Computed values

When ordered Rb0.5K0.5PbSb (#156) is calculated with HSE06, the density is 5.444 g cm⁻³, the average nearest-neighbor distance is 3.190 Å, the a-axis length is 4.574 Å, the unit-cell parameter c is 13.17 Å and the avg. NN distance at the Sb site (3 neighbors) is 3.002 Å.

When GeGa2S4 (#119) is calculated with r2SCAN, the density is 4.295 g cm⁻³, the average nearest-neighbor distance is 2.380 Å, the a-axis length is 5.178 Å, the unit-cell parameter c is 9.813 Å and the avg. NN distance at the Ga site (6 neighbors) is 2.512 Å.